Computed values

Cd2TeSe in P-4m2 by SCAN (remark: doubtful: it includes the strain energy of another functional's geometry) → energy relative to the composition-weighted average of CdTe and CdSe in their F-43m forms 15.00 meV per atom
cubic Cd4Te3Se in No. 215 by WC (remark: doubtful: it includes the strain energy of another functional's geometry) → energy relative to the composition-weighted average of CdTe and CdSe in their F-43m forms 10.01 meV per atom